We ran LAK on r²SCAN geometries on an O atom (neighbours Ga at 1.82 Å (which has 3 O), Ga at 1.89 Å (4 O), Zn at 2.18 Å (4 O); 2.22 Å from the defect) at an O vacancy holding one H (charge 0; as H on metal; the missing O was bonded to 1 In, 1 Ga and 1 Zn; nearest metals Zn at 1.7 Å, In at 2.0 Å, Ga at 2.4 Å, Ga at 3.4 Å and Ga at 3.6 Å) in amorphous phase of InGaZnO4 (3 K/ps quench) (remark: a learned potential made the glass; this form is never the stable one in HSE06) and found that its atomic s spin population ρs in the PAW sphere is 0.004 electrons and its p component of the local spin magnetization in the PAW sphere is 0.082 electrons. We ran r2SCAN on a Zn atom (neighbours O at 1.94 and 2.05 Å; H at 1.63 Å; nearest metal Ga at 2.54 Å; 1.63 Å from the defect) at an O vacancy holding one H (charge 0; as H on metal; the missing O was bonded to 1 Ga and 3 Zn; nearest metals Zn at 1.7 Å, Zn at 2.0 Å, Ga at 2.2 Å, Zn at 2.7 Å and Ga at 3.3 Å) in amorphous Ga-Zn-O with Ga:Zn = 1:1 (remark: a learned potential made the glass; this form is never the stable one in HSE06) and found that its atomic s spin population ρs in the PAW sphere is 0.034 electrons, its p component of the local spin magnetization in the PAW sphere is 0.062 electrons and its local d spin magnetization in the PAW sphere is 0.013 electrons. When an O atom (neighbours Ga at 1.85 Å (which has 3 O), Ga at 1.93 Å (4 O), Ga at 2.04 Å (5 O); 2.67 Å from the defect) at an O vacancy (charge +1; the missing O was bonded to 3 Ga; nearest metals Ga at 1.7 Å, Ga at 1.8 Å, Ga at 2.3 Å, Ga at 2.7 Å and Ga at 3.4 Å) in amorphous In-Ga-O with In:Ga = 1:5 is calculated with r2SCAN (remark: a learned potential made the glass; the structure isn't a minimum in HSE06; this form is never the stable one in HSE06), the atomic s spin population ρs in the PAW sphere is 0.007 electrons and the p component of the local spin magnetization in the PAW sphere is 0.080 electrons. When an O atom (neighbours Ga at 1.88 Å (which has 3 O), In at 2.15 Å (6 O), In at 2.16 Å (5 O); 2.87 Å from the defect) at an O vacancy (charge +1; the missing O was bonded to 1 In and 2 Ga; nearest metals Ga at 1.8 Å, In at 2.0 Å, Ga at 2.2 Å, Zn at 3.4 Å and In at 3.6 Å) in amorphous InGaZnO_x (In/Ga/Zn molar ratio 2/1/1) is calculated with r2SCAN (remark: a learned potential made the glass; this form is never the stable one in HSE06), the atomic s spin population ρs in the PAW sphere is 0.005 electrons and the p component of the local spin magnetization in the PAW sphere is 0.038 electrons. When a Ga atom (neighbours O at 1.81, 1.84 and 1.89 Å; nearest metal In at 2.95 Å; 1.78 Å from the defect) with the most spin in its sphere at an O vacancy (charge +1; the missing O was bonded to 3 In and 1 Ga; nearest metals Ga at 1.8 Å, In at 2.3 Å, In at 2.4 Å, In at 3.2 Å and In at 3.7 Å) in amorphous In-Ga oxide (In:Ga = 3:1) is calculated with LAK on r²SCAN geometries (remark: a learned potential made the glass; it may ionize in a larger cell; this form is never the stable one in HSE06), the atomic s spin population ρs in the PAW sphere is 0.080 electrons, the p component of the local spin magnetization in the PAW sphere is 0.081 electrons and the local d spin magnetization in the PAW sphere is 0.008 electrons. When a Zn atom (neighbours O at 1.96, 2.02 and 2.04 Å; nearest metal Zn at 2.78 Å; 1.72 Å from the defect) with the most spin in its sphere at an O vacancy (charge +1; the missing O was bonded to 1 In and 2 Zn; nearest metals Zn at 1.7 Å, Zn at 1.9 Å, In at 2.4 Å, In at 3.4 Å and Zn at 3.6 Å) in amorphous In-Zn-O with In:Zn = 1:1 is calculated with HSE06 on r²SCAN geometries (remark: a learned potential made the glass; it may ionize in a larger cell; this form is never the stable one in HSE06), the atomic s spin population ρs in the PAW sphere is 0.090 electrons, the p component of the local spin magnetization in the PAW sphere is 0.066 electrons and the local d spin magnetization in the PAW sphere is -0.003 electrons. We ran HSE06 on r²SCAN geometries on a Ga atom (neighbours O at 1.86, 1.87 and 1.87 Å; nearest metal Ga at 2.94 Å; 1.53 Å from the defect) with the most spin in its sphere at an O vacancy (charge +1; the missing O was bonded to 2 Ga and 1 Zn; nearest metals Ga at 1.5 Å, Zn at 2.3 Å, Ga at 2.4 Å, Ga at 3.0 Å and Zn at 3.5 Å) in amorphous Ga-Zn-O with Ga:Zn = 5:1 (remark: a learned potential made the glass; this form is never the stable one in HSE06) and found that its atomic s spin population ρs in the PAW sphere is 0.148 electrons, its p component of the local spin magnetization in the PAW sphere is 0.139 electrons and its local d spin magnetization in the PAW sphere is 0.004 electrons. When an O atom (neighbours Ga at 1.83 Å (which has 3 O), Ga at 1.84 Å (4 O), Zn at 2.05 Å (4 O); 3.64 Å from the defect) at an O vacancy (charge +1; the missing O was bonded to 1 In, 1 Ga and 2 Zn; nearest metals Zn at 2.2 Å, Ga at 2.3 Å, In at 2.5 Å, Zn at 2.7 Å and Zn at 2.9 Å) in amorphous InGaZnO_x (In/Ga/Zn molar ratio 1/1/2) is calculated with HSE06 on r²SCAN geometries (remark: a learned potential made the glass; this form is never the stable one in HSE06), the atomic s spin population ρs in the PAW sphere is 0.008 electrons and the p component of the local spin magnetization in the PAW sphere is 0.082 electrons. We ran HSE06 on r²SCAN geometries on a Zn atom (neighbours O at 1.85, 1.95 and 2.01 Å; nearest metal Zn at 3.03 Å; 3.72 Å from the defect) at an O vacancy holding one H (charge 0; as H on metal; the missing O was bonded to 3 In and 1 Zn; nearest metals In at 2.0 Å, In at 2.1 Å, Zn at 2.4 Å, Zn at 3.2 Å and Zn at 3.2 Å) in amorphous In-Ga-Zn oxide (In:Ga:Zn = 2:1:3) (remark: a learned potential made the glass; it may ionize in a larger cell; this form is never the stable one in HSE06) and found that its atomic s spin population ρs in the PAW sphere is 0.032 electrons, its p component of the local spin magnetization in the PAW sphere is 0.034 electrons and its local d spin magnetization in the PAW sphere is 0.011 electrons. When a Ga atom (neighbours O at 1.86, 1.89, 2.00, 2.03, 2.08 and 2.24 Å; nearest metal Ga at 2.77 Å; 4.28 Å from the defect) at interstitial H (charge 0; as H on metal; nearest metals Ga at 2.0 Å, Ga at 2.7 Å, Ga at 2.8 Å, Ga at 3.0 Å and Ga at 3.1 Å) in amorphous In-Ga oxide (In:Ga = 1:2) is calculated with LAK on r²SCAN geometries (remark: a learned potential made the glass; this form is never the stable one in HSE06), the atomic s spin population ρs in the PAW sphere is 0.001 electrons, the p component of the local spin magnetization in the PAW sphere is 0.001 electrons and the local d spin magnetization in the PAW sphere is 0.000 electrons. When an O atom (neighbours Zn at 1.95 Å (which has 4 O), Zn at 2.07 Å (3 O), In at 2.24 Å (5 O), In at 2.30 Å (6 O); 2.66 Å from the defect) at an O vacancy holding one H (charge 0; as H on metal; the missing O was bonded to 1 In and 3 Zn; nearest metals Zn at 1.9 Å, Zn at 2.0 Å, In at 2.2 Å, Zn at 2.2 Å and Zn at 3.1 Å) in amorphous InGaZnO_x (In/Ga/Zn molar ratio 5/1/6) is calculated with LAK on r²SCAN geometries (remark: a learned potential made the glass; it may ionize in a larger cell; this form is never the stable one in HSE06), the atomic s spin population ρs in the PAW sphere is 0.005 electrons and the p component of the local spin magnetization in the PAW sphere is 0.026 electrons. We ran LAK on r²SCAN geometries on a Ga atom (neighbours O at 1.85, 1.90, 1.94, 1.97 and 2.08 Å; nearest metal Ga at 2.91 Å; 5.39 Å from the defect) at an O vacancy (charge +1; the missing O was bonded to 2 Ga and 2 Zn; nearest metals Ga at 2.2 Å, Ga at 2.3 Å, Zn at 2.4 Å, Zn at 2.6 Å and Ga at 3.5 Å) in amorphous Ga-Zn-O with Ga:Zn = 2:1 (remark: a learned potential made the glass; this form is never the stable one in HSE06) and found that its atomic s spin population ρs in the PAW sphere is 0.002 electrons, its p component of the local spin magnetization in the PAW sphere is 0.002 electrons and its local d spin magnetization in the PAW sphere is 0.000 electrons. We ran r2SCAN on a Zn atom (neighbours O at 1.93, 1.96 and 1.98 Å; nearest metal Ga at 2.91 Å; 2.03 Å from the defect) at an O vacancy (charge +1; the missing O was bonded to 2 Ga and 1 Zn; nearest metals Ga at 1.9 Å, Zn at 2.0 Å, Ga at 2.2 Å, Ga at 3.7 Å and Zn at 3.9 Å) in amorphous InGaZnO_x (In/Ga/Zn molar ratio 1/3/2) (remark: a learned potential made the glass; this form is never the stable one in HSE06) and found that its atomic s spin population ρs in the PAW sphere is 0.027 electrons, its p component of the local spin magnetization in the PAW sphere is 0.031 electrons and its local d spin magnetization in the PAW sphere is 0.004 electrons. When a Zn atom (neighbours O at 2.03, 2.04, 2.11, 2.20 and 2.35 Å; H at 1.77 Å; nearest metal Zn at 2.84 Å; 1.77 Å from the defect) at an O vacancy holding one H (charge 0; as H on metal; the missing O was bonded to 1 In, 2 Ga and 1 Zn; nearest metals In at 1.8 Å, Ga at 2.0 Å, Zn at 2.2 Å, Ga at 2.5 Å and Ga at 3.5 Å) in amorphous In-Ga-Zn oxide (In:Ga:Zn = 3:2:1) is calculated with HSE06 on r²SCAN geometries (remark: a learned potential made the glass; it may ionize in a larger cell; this form is never the stable one in HSE06), the atomic s spin population ρs in the PAW sphere is 0.020 electrons, the p component of the local spin magnetization in the PAW sphere is 0.025 electrons and the local d spin magnetization in the PAW sphere is 0.014 electrons. We ran LAK on r²SCAN geometries on an O atom (neighbours Zn at 1.93 Å (which has 4 O), Zn at 2.03 Å (4 O), In at 2.17 Å (5 O), In at 2.29 Å (4 O); 2.9 Å from the defect) at an O vacancy (charge +1; the missing O was bonded to 1 In and 2 Zn; nearest metals In at 2.0 Å, Zn at 2.5 Å, Zn at 2.9 Å, Zn at 2.9 Å and Zn at 3.0 Å) in amorphous InGaZnO_x (In/Ga/Zn molar ratio 1/3/6) (remark: a learned potential made the glass; it may ionize in a larger cell; this form is never the stable one in HSE06) and found that its atomic s spin population ρs in the PAW sphere is 0.008 electrons and its p component of the local spin magnetization in the PAW sphere is 0.037 electrons. We ran LAK on r²SCAN geometries on an In atom (neighbours O at 2.07, 2.07, 2.16, 2.19 and 2.37 Å; nearest metal In at 3.31 Å; 2.62 Å from the defect) at an O vacancy (charge +1; the missing O was bonded to 4 In; nearest metals In at 2.1 Å, In at 2.2 Å, In at 2.6 Å, In at 2.6 Å and In at 3.7 Å) in amorphous InGaZnO_x (In/Ga/Zn molar ratio 3/1/1) (remark: a learned potential made the glass; it may ionize in a larger cell; this form is never the stable one in HSE06) and found that its atomic s spin population ρs in the PAW sphere is 0.004 electrons, its p component of the local spin magnetization in the PAW sphere is -0.001 electrons and its local d spin magnetization in the PAW sphere is 0.001 electrons. We ran r2SCAN on a Zn atom (neighbours O at 1.92, 1.94, 2.03 and 2.14 Å; H at 1.83 Å; nearest metal Zn at 2.79 Å; 1.83 Å from the defect) at interstitial H (charge 0; as H on metal; nearest metals Zn at 1.7 Å, Zn at 1.8 Å, Zn at 1.9 Å, Zn at 2.8 Å and Zn at 3.5 Å) in amorphous Ga-Zn-O with Ga:Zn = 1:2 (remark: a learned potential made the glass; the structure isn't a minimum in HSE06; this form is never the stable one in HSE06) and found that its atomic s spin population ρs in the PAW sphere is -0.002 electrons, its p component of the local spin magnetization in the PAW sphere is 0.002 electrons and its local d spin magnetization in the PAW sphere is 0.033 electrons. We ran LAK on r²SCAN geometries on an O atom (neighbours Zn at 1.94 Å (which has 5 O), In at 2.06 Å (5 O), In at 2.17 Å (4 O), Zn at 2.29 Å (5 O); 3.17 Å from the defect) at an O vacancy (charge +1; the missing O was bonded to 2 In and 2 Zn; nearest metals In at 1.7 Å, Zn at 2.2 Å, Zn at 2.5 Å, In at 2.6 Å and Zn at 2.9 Å) in amorphous In-Zn-O with In:Zn = 1:2 (remark: a learned potential made the glass; it may ionize in a larger cell; this form is never the stable one in HSE06) and found that its atomic s spin population ρs in the PAW sphere is 0.005 electrons and its p component of the local spin magnetization in the PAW sphere is 0.081 electrons. We ran r2SCAN on a Ga atom (neighbours O at 1.85, 1.86, 1.86 and 2.00 Å; nearest metal In at 3.15 Å; 2.04 Å from the defect) at an O vacancy (charge +1; the missing O was bonded to 3 Ga; nearest metals Ga at 1.8 Å, Ga at 2.0 Å, Ga at 2.2 Å, Zn at 2.9 Å and Ga at 2.9 Å) in amorphous InGaZnO_x (In/Ga/Zn molar ratio 1/4/1) (remark: a learned potential made the glass; it may ionize in a larger cell; this form is never the stable one in HSE06) and found that its atomic s spin population ρs in the PAW sphere is 0.008 electrons, its p component of the local spin magnetization in the PAW sphere is 0.003 electrons and its local d spin magnetization in the PAW sphere is 0.000 electrons. We ran LAK on r²SCAN geometries on an In atom (neighbours O at 2.05, 2.07, 2.16 and 2.23 Å; nearest metal Zn at 2.98 Å; 2.13 Å from the defect) with the most spin in its sphere at an O vacancy (charge +1; the missing O was bonded to 1 In, 1 Ga and 1 Zn; nearest metals In at 2.1 Å, Zn at 2.2 Å, Ga at 2.5 Å, Zn at 3.4 Å and Zn at 3.5 Å) in amorphous InGaZnO_x (In/Ga/Zn molar ratio 2/1/2) (remark: a learned potential made the glass; it may ionize in a larger cell; this form is never the stable one in HSE06) and found that its atomic s spin population ρs in the PAW sphere is 0.102 electrons, its p component of the local spin magnetization in the PAW sphere is 0.084 electrons and its local d spin magnetization in the PAW sphere is 0.002 electrons. When an In atom (neighbours O at 2.12, 2.12, 2.13, 2.16 and 2.30 Å; nearest metal Zn at 2.86 Å; 4.74 Å from the defect) at an O vacancy (charge +1; the missing O was bonded to 2 In and 2 Zn; nearest metals Zn at 1.8 Å, Zn at 2.3 Å, In at 2.4 Å, In at 2.6 Å and Zn at 2.8 Å) in amorphous In-Zn oxide (In:Zn = 1:3) is calculated with LAK on r²SCAN geometries (remark: a learned potential made the glass; it may ionize in a larger cell; this form is never the stable one in HSE06), the atomic s spin population ρs in the PAW sphere is 0.005 electrons, the p component of the local spin magnetization in the PAW sphere is 0.001 electrons and the local d spin magnetization in the PAW sphere is 0.000 electrons. When an In atom (neighbours O at 2.07, 2.15, 2.16, 2.20 and 2.23 Å; nearest metal Zn at 3.23 Å; 4.2 Å from the defect) at interstitial H (charge 0; as H on metal; nearest metals Zn at 1.7 Å, In at 1.9 Å, In at 2.8 Å, Zn at 2.9 Å and Zn at 3.0 Å) in amorphous InGaZnO_x (In/Ga/Zn molar ratio 3/1/2) is calculated with r2SCAN (remark: a learned potential made the glass; the structure isn't a minimum in HSE06; this form is never the stable one in HSE06), the atomic s spin population ρs in the PAW sphere is -0.004 electrons, the p component of the local spin magnetization in the PAW sphere is -0.003 electrons and the local d spin magnetization in the PAW sphere is 0.002 electrons. When an O atom (neighbours In at 2.12 Å (which has 4 O), In at 2.13 Å (6 O), In at 2.15 Å (5 O); 2.91 Å from the defect) at an O vacancy (charge +1; the missing O was bonded to 1 In and 3 Zn; nearest metals Zn at 2.0 Å, In at 2.0 Å, Zn at 2.3 Å, Zn at 2.4 Å and Zn at 3.6 Å) in amorphous In-Zn oxide (In:Zn = 1:5) is calculated with LAK on r²SCAN geometries (remark: a learned potential made the glass; this form is never the stable one in HSE06), the atomic s spin population ρs in the PAW sphere is 0.005 electrons and the p component of the local spin magnetization in the PAW sphere is 0.070 electrons. When a Ga atom (neighbours O at 1.87, 1.88, 1.90 and 1.91 Å; nearest metal In at 3.14 Å; 4.4 Å from the defect) at an O vacancy (charge +1; the missing O was bonded to 4 In; nearest metals In at 2.1 Å, In at 2.2 Å, In at 2.3 Å, In at 2.7 Å and Ga at 3.6 Å) in amorphous In-Ga-O with In:Ga = 2:1 is calculated with HSE06 on r²SCAN geometries (remark: a learned potential made the glass; this form is never the stable one in HSE06), the atomic s spin population ρs in the PAW sphere is 0.003 electrons, the p component of the local spin magnetization in the PAW sphere is 0.003 electrons and the local d spin magnetization in the PAW sphere is 0.001 electrons.